DFT results

dissociation step *CH3C(C)CHC(C)CH3 → *CH3C(C)CH + *CH3CC on N/Ru(0001) with 3.9 N atoms per nm² already on the surface, periodic surface cell of 1.02 square nanometres / harmonic transition-state theory on r2SCAN+rVV10//rev-vdW-DF2 (remark: the same calculation in rev-vdW-DF2 missed its lab check on clean surfaces' barriers; the layer rearranges into a higher form than its reference, and a lower one may exist; the search may have missed a lower arrangement of the layer) / log10 of the forward rate constant in s⁻¹ at 200 °C -2.2 / log10 of the forward rate constant in s⁻¹ at 300 °C 0.6 / log10 of the forward rate constant in s⁻¹ at 400 °C 2.5 / log10 of the backward rate constant in site⁻¹ s⁻¹ at 300 °C and unit coverages 5.8
the reaction SiCl3F* → SiCl2F* + Cl* on Si-terminated CoSi2(111) / harmonic transition-state theory on r2SCAN+rVV10//rev-vdW-DF2 (remark: the same calculation in rev-vdW-DF2 missed its lab check on barriers) / log10 of the forward rate constant in s⁻¹ at 200 °C 1.4 / log10 of the forward rate constant in s⁻¹ at 300 °C 3.3 / log10 of the forward rate constant in s⁻¹ at 400 °C 4.6 / log10 of the backward rate constant in site⁻¹ s⁻¹ at 300 °C and unit coverages -4.9 / log10 of the fraction of gas-phase collisions with the surface that lead to reaction at 300 °C -9.7